r2SCAN+rVV10 gives PbSnF2 in P63/mmc a ΔE_f of -1.6 eV/atom. r²SCAN predicts that LiMg2AgIn2 in Pmma has a ΔE_f of -0.2 eV/atom. Experiment gives SeO2 (P42/mbc) a formation enthalpy of -56.4 kcal/mol, or -0.815 eV/atom (298 K). r²SCAN gives SeO2 in Ama2 a ΔE_f of -0.7 eV/atom. r²SCAN predicts that Tb2Ni3Si10 in Cmmm has a ΔE_f of -0.5 eV/atom. HSE06 predicts that MgAl2As2 in R-3m has a ΔE_f of -0.5 eV/atom. r2SCAN+D4 predicts that Zr3Te4 in Pm has a ΔE_f of -1.0 eV/atom. r2SCAN+rVV10 gives WCI2 in Imm2 a ΔE_f of 0.7 eV/atom. r²SCAN gives SrMg in Pm-3m a ΔE_f of 0.0 eV/atom. r²SCAN predicts that CuZn2GaS4 in I-4 has a ΔE_f of -0.8 eV/atom. r²SCAN gives Nd2Mg3O2Br8 in P-3m1 a ΔE_f of -2.3 eV/atom. r²SCAN gives BeAl2C2 in P63/mmc a ΔE_f of -0.1 eV/atom. r²SCAN predicts that BaCaCdBiAs in Cmc21 has a ΔE_f of -1.0 eV/atom. r²SCAN predicts that Ba3NbSb2NTe in Pnma has a ΔE_f of -1.3 eV/atom. GGA-PBEsol gives La3CuAl3Ge2 in P-62m a ΔE_f of -0.6 eV/atom. r²SCAN predicts that BaAuGa in P-6m2 has a ΔE_f of -0.7 eV/atom. r2SCAN+rVV10 gives Ca3SbI3 in Pm-3m a ΔE_f of -1.6 eV/atom. r²SCAN gives FrLaO2 in P63/mmc a ΔE_f of -2.7 eV/atom. r²SCAN gives Sr2In in I4/mmm a ΔE_f of -0.4 eV/atom. r²SCAN predicts that SrIrSi in P213 has a ΔE_f of -0.8 eV/atom. r²SCAN gives SrLaNi3As3O in P4/nmm a ΔE_f of -1.3 eV/atom. r2SCAN+D4 predicts that LuHI2 in R3m has a ΔE_f of -1.3 eV/atom. r²SCAN predicts that TlCuO in P21/m has a ΔE_f of -0.6 eV/atom. r²SCAN predicts that K2SrSb2O7 in C2/c has a ΔE_f of -1.9 eV/atom. As measured, ThS2 (Pnma) has a formation enthalpy of -626.3 kJ/mol, or -2.164 eV/atom (298 K). HSE06 predicts that PbCl2-type ThS2 in Pnma has a ΔE_f of -2.2 eV/atom.